formula; symmetry; functional; result
tetragonal ReCaN2; P4/mmm; r2SCAN meta-GGA; "first-neighbor distance r(Re–N) 1.95 Å; first-neighbor distance r(Ca–N) 2.54 Å"
tetragonal V2PaLaO8; I-4; r2SCAN meta-GGA; "first-neighbor distance r(V–O) 1.72 Å; first-neighbor distance r(Pa–O) 2.18 Å; first-neighbor distance r(La–O) 2.45 Å"